DFT results

compound & system & method & remark & result \\
\hline
amorphous SiO2 with an areal OH density of 4.1 groups/nm² & reaction O-SiHCl2* + H2O → O-SiHCl(OH)* + HCl (co-reactant's ligand exchange; following O-H* + SiHCl3 → O-SiHCl2* + HCl; the grafted Si is bonded to one O of the surface), cell cross-section 1.45 nm² parallel to the surface & r²SCAN+rVV10 & this method missed its lab check on barriers; one patch of a glass that a learned potential made & activation barrier (from the adsorbed state) 0.54 eV; transition-state energy (relative to the separated reactants) -0.02 eV; reverse barrier (from the adsorbed products) 0.61 eV; overall barrier (largest rise from any state to a later one, desorption included) 0.54 eV \\
am-InGaZnO4 & In atom (bonded to 5 O; 2.94 Å from the defect) at an O vacancy (charge 0; the missing O was bonded to 2 Ga and 1 Zn; nearest metals Ga at 1.4 Å, Ga at 1.5 Å, Zn at 2.8 Å, In at 2.9 Å and In at 3.4 Å) & r²SCAN & not checked against measurements; a learned potential made the glass; includes a lasting rearrangement of the glass; with the core hole its sign may differ & initial-state In 1s binding-energy shift (relative to its element's mean in the defect-free film) -0.02 eV; initial-state In 1s binding-energy shift (relative to the same atom without the defect) -0.04 eV \\
amorphous indium gallium zinc oxide (In:Ga:Zn = 1:2:1 in atomic ratio) with interstitial oxygen & O_a–O_b peroxo species when q = 0, r(O_a–Zn) = 2.03 Å, r(O_a–In) = 2.17 Å, r(O_b–In) = 2.18, 2.25, 2.52 Å & r²SCAN & a learned potential made the glass; not checked against measurements, and a related check on crystals missed; a single hole may be bound too weakly; one site in one model & effective correlation energy U -0.18 eV \\
diamond cubic Si & (C_i + Au_Si) complex, Cs-symmetric defect, net charge -2 & PBEsol at r²SCAN's lattice & - & mean distance from C to 3 Si neighbours (for the defect's C, 64-site cell, one k-point) 1.829 Å \\